First-principles data

r2SCAN run on hexagonal GaN, Fe substituting for Ga next to an interstitial Li atom, charge 0, Cs symmetry, local vibrational mode: the 2nd highest of 6, mostly of atoms other than the defect's Li (remark: may lie within the host's longitudinal optical band) finished: fractional contribution to the mode's kinetic energy from the larger contributor of 2 nitrogen atoms 1.88 Å from the defect's lithium = 0.30, kinetic energy distribution (KED) fraction for the more weakly contributing of 2 N atoms located 1.88 Å from the defect Li = 0.30, fractional contribution of the defect's lithium atom to the kinetic energy of the mode = 0.07